Calculated properties

Q: What does DFT-PBE give for Fe2Co2N (P4/mmm) (-2.4% biaxial strain in the (001) plane)?
A: The calculated electronic band gap is 0.0 eV.